Computed values

Compound	Symmetry	Case	Method	Remark	Result
α-cristobalite SiO$_{2}$ (101) with silanol number α$_{OH}$ = 4.9 nm⁻² (single silanols)	-	C atom (in C7H11HfO2; bonded to H, 2 C and Hf; one of 4 alike) of the adsorbed product of the step O-Hf(MeCp)2(OMe)* + H2O → O-Hf(MeCp)(OH)(OMe)* + MeCpH (earlier: Hf(MeCp)2Me(OMe) binds at O-H and loses Me as CH4), surface coverage 0.61 nm⁻²	r²SCAN+rVV10	the product may have lower forms	bond length C-H 1.08 Å; bond length C-C 1.42 Å; bond length C-Hf 2.50 Å; height above the adsorbate-free surface's top heavy atom 3.5 Å
free-standing (100) slab of polar orthorhombic (Pca21) Hf$_{0.5}$Zr$_{0.5}$O$_{2}$ with 4 cation layers	-	bare faces, alternately stacked Hf and Zr planes, polar direction parallel to c	HSE06 on r²SCAN+rVV10 geometries	not checked against measurements; it may have no barrier to the lower form; only metastable; the k-mesh can miss a band edge	electron affinity (from the bulk band edge, polarization's positive face) 2.91 eV; electron affinity (from the bulk band edge, polarization's negative face) 2.95 eV
polar orthorhombic (Pca21) Hf0.5Zr0.5O2 with Gd on 6.25% of the cation sites, Ga on 6.25% of the cation sites and compensating vacancies on 3.12% of the O sites	-	stress-free, one quasi-random Hf14Zr14Gd2Ga2O62 cell, single domain, axis 1 the long one and 3 along the polarization as counted from fluorite	r²SCAN	not checked against measurements	elastic constant C44 74 GPa; elastic constant C55 62 GPa; elastic constant C66 100 GPa
amorphous HfO$_{2}$ film surface with an areal OH density of 6.7/nm²	-	H2O adsorbed on a full inhibitor layer of benzenethiol (bound by PhSH + OH* → C6H5S* + H2O; 4.2 per nm²), cell footprint 1.19 nm²	HSE06-D3(BJ)//r²SCAN+rVV10	r2SCAN+rVV10 missed its lab check on layers' densities and losses; one patch of a glass that a learned potential made	molecular adsorption energy (negative if bound) -0.99 eV
gas-phase dissociation V(OMe)2⁻ → V(OMe)⁻ + OCH3	-	-	ωB97M-V//ωB97X-D3(BJ)	not checked against measurements	dissociation energy at 0 K 4.35 eV
silicon-doped germanium (Fd-3m) with a substitutional dopant concentration of 6.8×10²⁰ cm⁻³ (1.56 at.%)	-	periodically repeated neutral dopants, lattice constants fixed at the undoped r2SCAN values, no SOC, L-point conduction band edge	TASK on r²SCAN geometries	not checked against measurements	number of free carriers per dopant in the host's bands 0.00
non-crystalline InGaZnO$_{4}$ formed by cooling at 3 kelvin per picosecond	-	O atom (bonded to 1 Ga and 2 Zn; 3.06 Å from the defect) at an O vacancy (charge 0; the missing O was bonded to 3 In; nearest metals In at 1.9 Å, In at 2.0 Å, In at 2.1 Å, Zn at 2.9 Å and Ga at 3.4 Å)	r²SCAN	not checked against measurements; a learned potential made the glass; with the core hole its sign may differ	initial-state O 1s binding-energy shift (relative to its element's mean in the defect-free film) -0.18 eV; initial-state O 1s binding-energy shift (relative to the same atom without the defect) 0.11 eV
gaseous GaCl(NMe3)	-	name: chloro(trimethylamine)gallium	binary-encounter-Bethe (BEB) theory on Hartree-Fock orbitals with an ωB97M-V threshold	not checked against measurements	electron-impact ionization rate coefficient (Maxwellian electrons, kT = 2 eV) 6.1e-16 m³/s; electron-impact ionization rate coefficient (Maxwellian electrons, kT = 3 eV) 4.2e-15 m³/s; electron-impact ionization rate coefficient (Maxwellian electrons, kT = 5 eV) 2.4e-14 m³/s; electron-impact ionization rate coefficient (Maxwellian electrons, kT = 10 eV) 1.2e-13 m³/s
Mg,O-codoped wurtzite Al$_{0.67}$Sc$_{0.33}$N with 8.33% of the cation sites occupied by Mg and 8.33% of the anion sites by O	-	stress-free, Al$_{28}$Sc$_{16}$Mg$_{4}$N$_{44}$O$_{4}$ SQS supercell, one configuration	r²SCAN+rVV10	-	effective coordination number of N 3.8; mean bond length of N 1.951 Å; effective coordination number of O 3.8; mean bond length of O 2.012 Å
Sc at the Σ5 (310)[001] symmetric tilt grain boundary in bcc Mo	-	one solute atom per 0.78 nm²	GGA-PBEsol	only its sign in r2SCAN was checked against measurements	Rice-Wang change in the work of separation per solute atom (negative if embrittling) (solute at its most stable site on either fracture surface) -1.41 eV
otherwise H-covered Si(001) with a (2×1) reconstruction	-	reaction SiH2CH3* + H* → SiH2* + CH4(g) (elimination from an adsorbed fragment; the group's CH3 leaves with the other site's H) at the two atoms of one dimer (Si-SiH2CH3 and Si-H), cell cross-section 2.36 nm² parallel to the surface	ωB97M-V//r²SCAN+rVV10 with a CCSD(T) cluster correction	not checked against measurements; may be too high, as the path was followed without spin; the path's product lies well above the lowest	reverse barrier (from the adsorbed products) 0.76 eV
the gas-phase dissociation ZrCl2(NH2) → ZrCl(NH2) + Cl	-	-	B2GP-PLYP-D3(BJ)//ωB97X-D3(BJ)	not checked against measurements; a ground state's spin is unsure	bond dissociation energy at 0 K 5.47 eV
the reaction Si3H8* + Br* → SiH3SiH2SiH2* + HBr* on Si-terminated C49-TiSi2(021) (axes a < c < b)	-	-	harmonic transition-state theory on r²SCAN+rVV10//rev-vdW-DF2	the same calculation in rev-vdW-DF2 missed its lab check on barriers	log10 of the backward rate constant in s⁻¹ (300 °C, per site at unit coverages) 10.5
H/Si(001)-(2×1) with one subsurface Ge atom under the active site	-	reaction Si3H8(g) + H* → SiH3* + Si2H6(g) (exchange with a surface group; the molecule's Si atom gives one of its own H atoms to the leaving group, and takes the surface's) at a surface Si atom, cell cross-section 2.36 nm² parallel to the surface	HSE06-D3(BJ)//r²SCAN+rVV10	not checked against measurements	adsorption energy before reaction (negative if bound) -0.66 eV; reaction energy (from the separated reactants to the separated products) -0.32 eV; reaction energy (from the separated reactants to the adsorbed products, before desorption) -0.77 eV; desorption energy of the gaseous product 0.45 eV
HfF$_{4}$(100) plus one HfF$_{4}$ unit	-	reaction Hf(PMe3)2* + 4 F* → HfF4(PMe3)2(g) at the added Hf atom (originally bonded to 6 F), simulation cell with a 1.52 nm² cross-section parallel to the surface	ωB97M-V//r²SCAN+rVV10	not checked against measurements; a state may be metastable	desorption energy of the etch product 3.14 eV
gas-phase reaction Pt(PMe3)2 → Pt(PMe3) + PMe3	-	-	a collision-limit estimate on CCSD(T)//PBE0-D3(BJ)	not checked against measurements	log10 of an upper bound on the high-pressure rate constant in s⁻¹ (200 °C) -4.8; log10 of an upper bound on the high-pressure rate constant in s⁻¹ (300 °C) -0.7; log10 of an upper bound on the high-pressure rate constant in s⁻¹ (400 °C) 2.2
slab model of the tetragonal ZrO$_{2}$ (110) surface (P42/nmc, free-standing, 2 cation layers)	-	(a, b, c) = (3.6, 3.6, 5.2) Å for indexing, 2:1 F-for-O exchange on both faces, 2 O replaced per face per 26 Å² cell	r²SCAN+rVV10	not checked against measurements; the film left that phase as it relaxed, and what it became depends on the search; the bare film was held to its symmetry	energy change from the bare film (per O replaced by 2 F, taking up HF and giving off H2O, negative if favorable) -3.621 eV
amorphous In-Ga-Zn-O (In:Ga:Zn = 1:3:2)	-	O atom (bonded to 2 Ga and 1 Zn; 3.37 Å from the defect) at an O vacancy holding one H (charge -1; as H on metal; the missing O was bonded to 1 In, 1 Ga and 2 Zn; nearest metals Ga at 1.5 Å, Zn at 1.9 Å, Zn at 2.6 Å, In at 2.7 Å and Ga at 3.6 Å)	LAK on r²SCAN geometries	such values missed their lab check; a learned potential made the glass; it may ionize in a larger cell; metals trap two of the electrons, and in HSE06 such forms are almost never as stable as charge +1	quadrupole coupling C_Q of ¹⁷O 5.34 MHz
CH$_{2}$C(a) → CHC(a) + H(a) on the Si-terminated (111) face of NiSi$_{2}$	-	-	RPBE//rev-vdW-DF2	not checked against measurements	reaction energy (each species adsorbed separately) 0.67 eV
bixbyite In$_{2}$O$_{3}$	#206	defect pair of interstitial F and interstitial F, charge -1, spin 1/2, about C1 symmetry, nucleus: O with 3 In at 2.13 to 2.26 Å and 1 F at 2.31 Å, with the most spin	HSE	-	principal ¹⁷O hyperfine value (smallest in size) 79.5 MHz; principal ¹⁷O hyperfine value (middle in size) 80.5 MHz; principal ¹⁷O hyperfine value (largest in size) -313 MHz; core-polarization part of the isotropic ¹⁷O hyperfine coupling 113 MHz
amorphous ternary oxide containing indium and zinc in a mole ratio of 1 to 1	-	Zn atom (bonded to 4 O at 1.90 to 2.07 Å), pristine structure from quench run 4	LAK on r²SCAN geometries	such values missed their lab check; a learned potential made the glass	quadrupole coupling C_Q of ⁶⁷Zn 17.0 MHz
strained Si$_{0.75}$Ge$_{0.25}$(001)-(2×1):H, lattice-matched in plane to Si (strain −1.0%)	-	reaction H* + H* → H2(g) (recombinative desorption) at the two atoms of one dimer (Ge-H and Ge-H), cell cross-section 2.36 nm² parallel to the surface	rev-vdW-DF2//r²SCAN+rVV10	not checked against measurements; one random arrangement of the alloy	reaction energy (to the separated products) 1.11 eV; reaction energy (to the adsorbed products, before desorption) 1.05 eV; desorption energy of the gaseous product 0.07 eV
near-interface Si dangling bond backed by three Si, HfO$_{2}$ on Si(001)	-	0.7 Å into the Si from interface 2, the lower (001) face of Si against HfO2, total charge 0, reaction: Si-H → bare Si + H in a nearby bond	RPBE	one path at one site in one model; the same calculation in HSE06 missed its lab check	forward barrier 1.68 eV
bixbyite Y$_{2}$O$_{3}$	-	interstitial As	DD-RSH-CAM	a lower state may be missing; this method missed its lab check	highest stable charge 5 e; lowest stable charge -3 e
gas-phase reaction Hf(N(CH3)2)3Cp + Si(NH2)4 → Hf(NHSi(NH2)3)(N(CH3)2)3 + CpH	-	second reactant: a molecular model of an amino group; surface modeled: silicon nitride	transition-state theory with Eckart tunneling on ωB97M-V//ωB97X-D3(BJ)	not checked against measurements; another of the model's groups binds in the highest saddle, which may lie too low	log10 of the reaction probability per collision (100 °C, high-pressure limit) -16.5; log10 of the reaction probability per collision (200 °C, high-pressure limit) -14.6; log10 of the reaction probability per collision (300 °C, high-pressure limit) -13.3; log10 of the reaction probability per collision (400 °C, high-pressure limit) -12.4
Al$_{0.75}$Sc$_{0.25}$N (wurtzite), B content 8.33% of cation sites	-	(0001) growth plane, -1% biaxial strain, disorder represented by a single quasi-random Al$_{32}$Sc$_{12}$B$_{4}$N$_{48}$ supercell	GGA-PBEsol	not checked against measurements	longitudinal sound speed along c at open circuit 9.20 km/s
(20-21)[1-210] STGB in hcp Ru	-	-	RPBE	not checked against measurements	work of separation 4.62 J/m²
amorphous ternary oxide containing indium and zinc in a mole ratio of 1 to 3	-	O atom (bonded to 1 In and 3 Zn; 2.77 Å from the defect) at interstitial H (charge +1; as a hydroxyl; nearest metals Zn at 2.5 Å, Zn at 2.5 Å, Zn at 2.6 Å, Zn at 2.6 Å and Zn at 2.6 Å)	r²SCAN	not checked against measurements; a learned potential made the glass; includes a lasting rearrangement of the glass; without the cell's charged background, about 0.2 eV higher per unit of positive charge; with the core hole its sign may differ	initial-state O 1s binding-energy shift (relative to its element's mean in the defect-free film) -0.30 eV; initial-state O 1s binding-energy shift (relative to the same atom without the defect) -0.15 eV
the gas-phase dissociative ionization e⁻ + In(CH2Ph)Cl2 → In(CH2Ph)Cl⁺ + Cl + 2 e⁻	-	-	r²SCAN-D4//ωB97X-D3(BJ)	not checked against measurements	thermochemical threshold energy at 0 K 10.55 eV
reaction AlCpCl2* → AlCl2* + (Cp)* on Al-terminated Al3Ta(110)	-	-	harmonic transition-state theory on optB88-vdW//rev-vdW-DF2	the same calculation in rev-vdW-DF2 missed its lab check on barriers; the saddle has no imaginary mode on a rigid slab	log10 of the forward rate constant in s⁻¹ (200 °C) 6.6; log10 of the forward rate constant in s⁻¹ (300 °C) 7.7; log10 of the forward rate constant in s⁻¹ (400 °C) 8.5; log10 of the backward rate constant in s⁻¹ (300 °C, per site at unit coverages) 10.6; log10 of the reaction probability per collision from the gas (300 °C) 0.0
one Mo atom on free-standing monolayer 1H-MoTe2 with O in place of one Te of the upper face	-	where it lands from below	r²SCAN+rVV10	this method missed its lab check	height above the sheet's mid-plane -3.94 Å
Y/Nb co-doped tetragonal Hf$_{0.5}$Zr$_{0.5}$O$_{2}$ (P42/nmc) with 12.5% Y and 12.5% Nb on the cation sites	-	stress-free, Hf$_{12}$Zr$_{12}$Y$_{4}$Nb$_{4}$O$_{64}$ SQS supercell, one configuration	r²SCAN+rVV10	-	effective coordination number of Nb 4.3; mean bond length of Nb 1.917 Å; effective coordination number of O 3.1; mean bond length of O 2.127 Å